Computed values

formula	case	method	remark	result
the aqueous equilibrium [Ru(HO2)(H2O)5]²⁺ ⇌ [Ru(HO2)(OH)(H2O)4]⁺ + H⁺	ligand, in any protonation state: peroxide	PBE0-D3(BJ)/SMD//B3LYP-D4 with 12 explicit outer waters	the same calculation in ωB97M-V/SMD missed its lab check; the method's mean absolute error on like measurements is 2.2 log units	acid dissociation constant (pKa) at 25 °C 3.3
[Ni(HSO4)(H2O)5]⁺(aq) = [Ni(SO4)(H2O)5](aq) + H⁺(aq)	ligand, in any protonation state: sulfate	r2SCAN-D4/SMD//B3LYP-D4 with no outer waters and a literature proton hydration energy	the same calculation in ωB97M-V/SMD missed its lab check; the method's mean absolute error on like measurements is 4.0 log units	acid dissociation constant (pKa) at 25 °C -2.4
aqueous-phase deprotonation reaction NH4⁺ → NH3 + H⁺	-	r2SCAN-D4/SMD//B3LYP-D4 with no outer waters and a literature proton hydration energy	the same calculation in ωB97M-V/SMD missed its lab check; the method's mean absolute error on like measurements is 3.4 log units	acid dissociation constant (pKa) at 25 °C 8.3
the aqueous equilibrium [Ni(C4H5O6)(H2O)4]⁺ + H2O ⇌ [Ni(C4H4O6)(H2O)5] + H⁺	ligand, in any protonation state: L-tartrate	ωB97M-V/SMD//B3LYP-D4 with no outer waters and a literature proton hydration energy	this method missed its lab check; the method's mean absolute error on like measurements is 4.1 log units	acid dissociation constant (pKa) at 25 °C 0.5; standard Gibbs free energy of reaction at 25 °C 2.7 kJ mol⁻¹
acid dissociation [ZrF3(OH)(H2O)4] ⇌ [ZrF3(OH)2(H2O)]⁻ + H⁺ + 2 H2O in water	-	ωB97M-V/C-PCM//B3LYP-D4 with no outer waters and a literature proton hydration energy	the same calculation in ωB97M-V/SMD missed its lab check	acid dissociation constant (pKa) at 25 °C -0.4
[Pd(C6H5N3)(H2O)3]2+ = [Pd(C6H4N3)(H2O)3]+ + H+ (aqueous)	ligand, in any protonation state: benzotriazole	r2SCAN-D4/SMD//B3LYP-D4 with no outer waters and a literature proton hydration energy	the same calculation in ωB97M-V/SMD missed its lab check; the method's mean absolute error on like measurements is 4.0 log units	acid dissociation constant (pKa) at 25 °C -1.1
the aqueous equilibrium [Cu(H2O)6]²⁺ ⇌ [Cu(OH)(H2O)5]⁺ + H⁺	-	LC-ωPBE-D3(BJ)/SMD//B3LYP-D4 with no outer waters and a literature proton hydration energy	the same calculation in ωB97M-V/SMD missed its lab check; the method's mean absolute error on like measurements is 4.1 log units	acid dissociation constant (pKa) at 25 °C 5.5
the aqueous equilibrium [Ce(HO2)(H2O)6]²⁺ ⇌ [Ce(HO2)(OH)(H2O)5]⁺ + H⁺	ligand, in any protonation state: peroxide	PBE0-D3(BJ)/SMD//B3LYP-D4 with 12 explicit outer waters	the same calculation in ωB97M-V/SMD missed its lab check; the method's mean absolute error on like measurements is 2.2 log units	acid dissociation constant (pKa) at 25 °C 5.9
[Ru(NH3)5(H2O)]2+ = [Ru(NH3)5(OH)]+ + H+ (aqueous)	-	LC-ωPBE-D3(BJ)/SMD//B3LYP-D4 with no outer waters and a literature proton hydration energy	the same calculation in ωB97M-V/SMD missed its lab check; the method's mean absolute error on like measurements is 4.1 log units	acid dissociation constant (pKa) at 25 °C 17.1
the aqueous equilibrium [Ge(C2H3O2)(OH)3(H2O)] ⇌ [Ge(C2H3O2)(OH)4]⁻ + H⁺	ligand, in any protonation state: acetate	DLPNO-CCSD(T)/CBS//B3LYP-D4 plus ωB97M-V/SMD solvation with no outer waters and a literature proton hydration energy	the same calculation in ωB97M-V/SMD missed its lab check; the method's mean absolute error on like measurements is 4.4 log units	acid dissociation constant (pKa) at 25 °C 1.9
[CrO3(OH)]⁻ = [CrO4]²⁻ + H⁺ (aqueous)	-	PBE0-D3(BJ)/SMD//B3LYP-D4 with 12 explicit outer waters	the same calculation in ωB97M-V/SMD missed its lab check; the method's mean absolute error on like measurements is 2.2 log units	acid dissociation constant (pKa) at 25 °C 3.8
loss of H⁺ from the neutral complex [SbCl2(OH)(H2O)] to give [SbCl2(OH)2]⁻ in water	-	ωB97M-V/SMD//B3LYP-D4 with no outer waters and a literature proton hydration energy	this method missed its lab check; the method's mean absolute error on like measurements is 4.1 log units	acid dissociation constant (pKa) at 25 °C 0.4; standard Gibbs free energy of reaction at 25 °C 2.3 kJ mol⁻¹